{"compound": "tetragonal Zr5Zn4Ga", "space_group": "P4/mmm, #123", "method": "LDA", "remark": "doubtful: it includes the strain energy of another functional's geometry", "formation energy [eV/atom]": -0.36}
{"compound": "monoclinic TaPt2Se5Te", "space_group": "Cm, #8", "method": "HSE06+D3(BJ)", "computed band gap [eV]": 0.00}
{"compound": "Ba2LaRh", "space_group": "P4/nmm", "system": "(100) surface, 6.1 Å film", "method": "r²SCAN+rVV10", "surface energy [J/m2]": 0.68}
{"compound": "Ta5VFeIr", "space_group": "Pmm2", "method": "HSE06", "formation energy [eV/atom]": -0.13}
{"compound": "AlBrI2", "space_group": "Cm", "system": "neutral Al vacancy, 36-atom cell", "method": "LDA", "computed widest gap near the Fermi level [eV]": 1.315, "computed gap between filled and empty levels [eV]": 0.000}
{"compound": "trigonal ScIn2Ga3N6", "space_group": "P3m1, #156", "method": "HSE06", "remark": "doubtful: it includes the strain energy of another functional's geometry", "formation energy [eV/atom]": -0.52}
{"compound": "monoclinic SnMoPtSe6", "space_group": "Cm, #8", "method": "r²SCAN+rVV10", "volume [Å³/atom]": 23.4}
{"compound": "Ba2Sr6Ca", "space_group": "C2/m", "method": "MACE-MPA-0 (machine-learned potential)", "shear modulus (Hill average) [GPa]": 6.01, "Young's modulus (Hill average) [GPa]": 15.58, "Poisson's ratio (Hill average)": 0.297, "longitudinal speed of sound in a polycrystal [km/s]": 2.718, "transverse speed of sound in a polycrystal [km/s]": 1.461, "elastic Debye temperature [K]": 127.6}
{"compound": "RuCoNi3Ag3", "space_group": "P1", "method": "PBEsol", "net magnetic moment [μB/atom]": 0.46}
{"compound": "monoclinic Rb2Li2ThO4", "space_group": "C2/m, #12", "system": "substitutional tantalum impurity at the thorium site, Ta doping level: 25%", "method": "LDA", "remark": "doubtful: the moment doesn't fit the electron count, so bands are partly filled on this k-mesh", "net spin moment of the cell [μB]": 0.782, "largest spin moment on one atom [μB]": 0.172}
{"compound": "orthorhombic ScAlTiO5", "space_group": "Cmc21, #36", "system": "substitutional nitrogen impurity at the oxygen site (site 4 of 5), 1/30 substitution", "method": "r2SCAN", "computed gap between filled and empty levels [eV]": 1.095}
{"compound": "Fe3SnGe", "system": "(10-11) film, about 8 Å thick (on the ordered crystal's own axes), with Co for the outermost Fe", "method": "BLYP", "work function [eV]": 4.08}
{"compound": "trigonal ordered Ta0.5Nb0.5C", "space_group": "P-3m1, #164", "system": "substitutional chlorine impurity at the carbon site (next to 4 Nb and 1 Ta), 1/16 substitution", "method": "TPSS", "remark": "doubtful: it includes the strain energy of another functional's geometry", "substitution energy [eV]": 2.98}
{"compound": "hexagonal AlSe", "space_group": "P63mc, #186", "system": "substitutional bromine impurity at the selenium site (site 4 of 4), 1/24 substitution", "method": "LDA", "remark": "doubtful: it includes the strain energy of another functional's geometry", "substitution energy [eV]": 0.73}
{"compound": "orthorhombic HfGe", "space_group": "Cmcm, #63", "method": "PBEsol", "volume [Å³/atom]": 17.8}
{"compound": "Sr3PdSn3Bi2", "system": "(10-10) surface slab, ≈14-Å-thick layer, indices in the ordered crystal's lattice basis", "method": "WC", "density of states within about 0.2 eV of the Fermi level [states/eV per atom]": 0.352}